- Ta2Ru3Sn2 [No. 160]: r2SCAN meta-GGA density 12.28 g/cm³, energy above competing phases -67 meV/atom, cohesive energy 6.29 eV/atom
- KCaFe4P4 [P4/mmm]: r2SCAN meta-GGA density 4.13 g/cm³, energy above competing phases 9 meV/atom, cohesive energy 4.13 eV/atom, states at Fermi level 0.42 per eV per atom
- Ca2Bi2Se5 [No. 62]: r²SCAN+rVV10 density 6.04 g/cm³, energy above competing phases 74 meV/atom, cohesive energy 3.77 eV/atom
- MgZnTeSe [No. 160]: r2SCAN meta-GGA density 4.45 g/cm³, energy above competing phases 27 meV/atom, cohesive energy 2.99 eV/atom
- Rb2B2Se7 [No. 15]: r2SCAN meta-GGA density 3.89 g/cm³, energy above competing phases -17 meV/atom, cohesive energy 3.49 eV/atom
- B2 MgAu [No. 221]: r2SCAN meta-GGA density 10.50 g/cm³, energy above competing phases -52 meV/atom, cohesive energy 3.18 eV/atom, states at Fermi level 0.27 per eV per atom
- Ga2Al3O8 [No. 12]: r2SCAN meta-GGA density 4.57 g/cm³, energy above competing phases 93 meV/atom, cohesive energy 5.62 eV/atom, states at Fermi level 0.25 per eV per atom
- SrPdZn [No. 62], no spin: r2SCAN meta-GGA density 6.47 g/cm³, cohesive energy 3.02 eV/atom, states at Fermi level 0.368 per eV per atom